## ordered HgSn0.5Si0.25Ge0.25As2 (Amm2)
r²SCAN results
atomic volume: 26.7 A^3/atom

## Ca5In (P4/mmm), neutral Ca vacancy (site 2 of 3), 24-atom cell, Ca-rich
GGA-PBEsol results
defect formation enthalpy ΔHf: 1.50 eV

## ZrGe5N8 (I-4)
B3LYP results
theoretical width of the largest electronic gap close to EF: 3.128 eV
theoretical electronic gap between occupied and empty levels: 3.128 eV

## Cs2SnBr3ClI2 (Fmm2)
M06-SX results
remark: doubtful: it includes the strain energy of another functional's geometry
formation energy referenced to the I4/mmm phases of Cs2SnBr4I2 and Cs2SnCl4I2: 2.776 meV/atom

## YSI, free-standing 2D crystal
r²SCAN results
ionisation energy: 6.97 eV

## Sr3CoRuO6 (R-3c), Ta substituting for Ru, 1 in 4
HSE results
total magnetization of the cell: 17 Bohr magnetons
highest spin magnetic moment among all atomic sites: 2.707 Bohr magnetons

## CaRhGe2 (C2/m), point defect Cu_{Rh}, on 1 of 8 sublattice sites
r²SCAN results
electronic density of states near the Fermi level (within about 0.4 eV): 0.439 states/eV per atom

## Bi4STe5 (P1), Sn substituting for Bi (site 4 of 4), 1 in 12
r2SCAN-L results
theoretical width of the largest electronic gap close to EF: 0.352 eV
theoretical electronic gap between occupied and empty levels: 0.000 eV

## TaMnPt2 (P4/mmm), Hf substituting for Ta, 1 in 8
MACE-MPA-0 (machine-learned potential) results
substitution energy E_sub: -0.99 eV

## Ti4Nb4Zn (I4/mmm), (100) facet, 9.4 Å thick film
PET-MAD-S 1.6 (machine-learned potential) results
γ_surf: 2.29 J m-2

## MgTi4N5 (Immm), (010) facet, 4.2 Å thick film
r²SCAN results
γ_surf: 1.40 J m-2

## ordered Cs1.5Rb0.5CuP (Pm)
r²SCAN results
a-axis length: 6.349 Å
cell parameter along the b axis: 6.251 Å
lattice parameter c: 6.963 Å